DFT results

[r²SCAN+rVV10] lone chlorine adatom on monolayer MoTe2: d(ad–Te), shortest, most stable site = 2.65 Å, Δz from the clean surface's topmost atom, at the most stable binding site = 2.38 Å, q_Bader at the most stable adsorption site = -0.51 e, size of the adatom's Hirshfeld spin moment at its lowest-energy binding site = 0.32 Bohr magnetons